Simulation summary

| Crystal | Symmetry | Method | Remark | ΔHf [eV/atom] |
|---|---|---|---|---|
| Mo3IrPtAl3 | P3, #143 | r2SCAN+SOC | doubtful: it includes the strain energy of another functional's geometry | -0.28 |
| Ga4Te5Se | P1, #1 | r2SCAN | - | -0.45 |
| Hf2ZrNi2Si3 | C2/m, #12 | HSE06 | - | -0.95 |
| TiSiO4 | F-43m, #216 | PBEsol | - | -2.93 |
| Ba3SrLa4N4Se4 | P1, #1 | r2SCAN | - | -1.86 |
| InGa2BP4 | Pm | r2SCAN | - | -0.29 |
| In2SeS | P-6m2 | SevenNet-l3i5+D3(BJ) (machine-learned potential) | - | -0.54 |
| Li4Ti4Pt4AlGa3 | I4mm, #107 | HSE06 | doubtful: it includes the strain energy of another functional's geometry | -0.60 |
| La2AlSi | P21/m | r2SCAN+D4 | - | -0.65 |
| CaPtAl | P-62m, #189 | PET-OMat-S (machine-learned potential) | - | -0.92 |
| Ni6SiGe | Fm-3m, #225 | TM | - | -0.46 |
| SrMg2In6 | Immm | HSE06 | doubtful: it includes the strain energy of another functional's geometry | -0.19 |
| Hf2Co2Zn | Immm | LDA | doubtful: it includes the strain energy of another functional's geometry | -0.43 |
| RbNbI4Cl2 | P-1 | LDA | - | -1.46 |
| K2CuNbSe4 | Fddd, #70 | r2SCAN+D3(BJ)-ATM | doubtful: it includes the strain energy of another functional's geometry | -1.10 |
| TaPd2 | Immm, #71 | rev-vdW-DF2 | doubtful: it includes the strain energy of another functional's geometry | -0.47 |
| Ti4AgAl5 | P4/mmm, #123 | PET-MAD-S 1.6 (machine-learned potential) | - | -0.38 |
| AlGa4P2As3 | Cm | r2SCAN+D3(BJ) | doubtful: it includes the strain energy of another functional's geometry | -0.50 |
| BeAg2SnSe4 | I-4, #82 | r2SCAN+rVV10 | doubtful: it includes the strain energy of another functional's geometry | -0.43 |
| Na4AgCl5 | R-3m, #166 | r2SCAN | doubtful: it includes the strain energy of another functional's geometry | -1.79 |
| WRu3Si2 | P4/mmm | r2SCAN+SOC | - | -0.46 |
| BeCdSe2 | I-42d | HSE06 | - | -0.81 |
| Ti3Ga2N | P4132, #213 | LDA | doubtful: it includes the strain energy of another functional's geometry | -1.12 |
| HfTaNb2Ni4Si8 | I4mm | MACE-MPA-0 (machine-learned potential) | - | -0.59 |